{"formula": "O3-type sodium chromium disulfide", "case": "(11-20) facet, 7.1-Å-thick slab", "xc": "r2SCAN", "surface energy σ [J/m²]": 0.92}
{"formula": "Co2MnWP2", "sg": "Pmn21", "xc": "PBEsol", "net magnetization [μB per atom]": 0.56}
{"formula": "beta-silicon nitride", "case": "(0001) facet, 7.3-Å-thick slab", "xc": "RPBE", "remark": "doubtful: it includes the strain energy of another functional's geometry", "surface energy σ [J/m²]": 2.50, "experimental value": "Si3N4 (phase not stated): mean surface energy = 1.8 J/m² (clean powder surface)"}
{"formula": "orthorhombic B3Sb2As", "sg": "Imm2", "case": "(100) facet, 3.6-Å-thick slab", "xc": "PBEsol", "E_vac − E_CBM [eV]": 4.21}
{"formula": "rhombohedral Mg2TiGeO6", "sg": "R3", "case": "neutral vacant Ge site, 40 atoms/cell", "xc": "LDA", "M_tot per cell [μB]": 4, "largest single-site spin moment (m_max) [μB]": 0.456}
{"formula": "monoclinic ordered Ta0.5Nb0.5C", "sg": "C2/m", "case": "(010) facet, 7.9-Å-thick slab", "xc": "PBEsol", "work function φ [eV]": 3.98}
{"formula": "orthorhombic ordered NiSi0.5Ge0.5", "sg": "Pmc2_1", "case": "(010) facet, 11.3-Å-thick slab", "xc": "PBE", "near-Fermi-level density of states (DOS, window half-width ≈ 0.2 eV) [states/eV per atom]": 0.488}
{"formula": "LiAlS2", "sg": "R3m", "xc": "PBE", "remark": "without LO-TO splitting", "highest phonon wavenumber at q = 0 (without LO–TO splitting) [cm⁻¹]": 558}
{"formula": "tetragonal ordered InP0.5Sb0.5", "sg": "P-4m2", "case": "Sn-for-Sb substitution, substituted fraction x = 1/8", "xc": "PBEsol", "substitution energy [eV]": 0.76}
{"formula": "monoclinic ordered Ge0.7Si0.3", "sg": "Cm", "xc": "PBE", "lattice parameter a [Å]": 6.942, "b-axis lattice constant [Å]": 4.011, "unit cell dimension c [Å]": 16.51}
{"formula": "orthorhombic thallium metavanadate", "sg": "Pbcm", "case": "(010) facet, 11.0-Å-thick slab", "xc": "PBEsol", "IP [eV]": 6.86}
{"formula": "orthorhombic ordered TiGe0.5Si1.5", "sg": "C222_1", "case": "(110) facet, 11.9-Å-thick slab", "xc": "PBEsol", "near-Fermi-level density of states (DOS, window half-width ≈ 0.2 eV) [states/eV per atom]": 0.573}
{"formula": "monoclinic ordered Hf0.5Zr0.5AlN2", "sg": "P2/m", "xc": "PBE", "atomic volume [Å³ per atom]": 10.5}
{"formula": "monoclinic In4N3BrCl2", "sg": "Cm", "xc": "PBE0@PBE", "theoretical band gap [eV]": 1.09}
{"formula": "orthorhombic TiSnSe4", "sg": "Imma", "case": "(110) facet, 5.2-Å-thick slab", "xc": "r2SCAN", "theoretical min. direct gap [eV]": 0.839}
{"formula": "orthorhombic In2GaN3", "sg": "Cmc2_1", "case": "(100) facet, 5.2-Å-thick slab", "xc": "PBE", "theoretical min. direct gap [eV]": 0.220}
{"formula": "TaNb2MoAl12", "sg": "Pmmm", "case": "Ge substituting for Al (site 6 of 6), 8.33% Ge", "xc": "LDA", "near-Fermi-level density of states (DOS, window half-width ≈ 0.4 eV) [states/eV per atom]": 0.409}
{"formula": "VNiF", "sg": "R3m", "xc": "revPBE", "theoretical band gap [eV]": 0.00}
{"formula": "orthorhombic ordered W0.5Mo0.5SeTe", "sg": "Pmn2_1", "case": "freestanding sheet, 3-layer slab", "xc": "LDA", "remark": "doubtful", "work function φ [eV]": 4.63}
{"formula": "monoclinic GeSiN2O", "sg": "Cm", "case": "Ga-for-Si substitution, x_Ga = 25%", "xc": "PBE", "remark": "doubtful", "M_tot per cell [μB]": 0.998, "largest single-site spin moment (m_max) [μB]": 0.210}
{"formula": "tetragonal CoNiSnSi", "sg": "P4mm", "case": "(110) facet, 4.5-Å-thick slab", "xc": "PET-OMat-S (machine-learned potential)", "surface energy σ [J/m²]": 0.78}
{"formula": "InAlBAs3", "sg": "P3m1", "case": "(11-20) surface, 7.9 Å film", "xc": "PBE", "E_vac − E_CBM [eV]": 4.22}
{"formula": "rhombohedral NiSnSb2", "sg": "R3m", "case": "Fe-for-Ni substitution, substituted fraction x = 1/7", "xc": "LDA", "substitution energy [eV]": 0.87}
{"formula": "monoclinic Cd2Zn4S3Te3", "sg": "Cm", "case": "P-for-Te substitution (site 2 of 3), substituted fraction x = 1/9", "xc": "PET-OMAD-S (machine-learned potential)", "substitution energy [eV]": 0.68}
{"formula": "cubic ordered HgTe0.25S0.75", "sg": "P-43m", "xc": "PET-OMat-S+D3(BJ) (machine-learned potential)", "transverse elastic wave velocity in the polycrystal [km/s]": 1.332, "elastic-constant Debye temperature T_D [K]": 147.1}
{"formula": "monoclinic W2MoSi6", "sg": "C2/m", "case": "neutral vacant Si site (next to 3 Mo, 5 Si and 2 W), 27 atoms/cell", "xc": "r2SCAN", "mean outward relaxation of the nearest neighbours around the defect [Å]": -0.014, "maximum host-atom displacement Δr_max [Å]": 0.103}
{"formula": "monoclinic Ga4Al2As5N", "sg": "Pm", "case": "Sn-for-Ga substitution (site 2 of 4), substituted fraction x = 1/8", "xc": "PBEsol", "substitution energy [eV]": 0.94}
{"formula": "thortveitite-type yttrium disilicate", "case": "(110) facet, 5.4-Å-thick slab", "xc": "PBEsol", "theoretical band gap [eV]": 3.75}
{"formula": "cubic Nb3W", "sg": "Fm-3m", "xc": "PET-MAD-S 1.6 (machine-learned potential)", "atomic volume [Å³ per atom]": 17.6}
{"formula": "orthorhombic ordered Zn0.25Cd0.75P2", "sg": "C222", "xc": "PBEsol", "remark": "doubtful", "directionally averaged hole effective mass (harmonic mean) [m₀]": 0.634}
{"formula": "hexagonal ordered SrCl1.5I0.5", "sg": "P-6m2", "xc": "r2SCAN", "electron effective mass [m₀]": 0.49}
{"formula": "tetragonal ordered Mo0.5W0.5O3", "sg": "P4mm", "case": "neutral vacant O site (next to 1 W), 32 atoms/cell", "xc": "PBE", "remark": "doubtful: the moment doesn't fit the electron count, so bands are partly filled on this k-mesh", "M_tot per cell [μB]": 0.560, "largest single-site spin moment (m_max) [μB]": 0.118}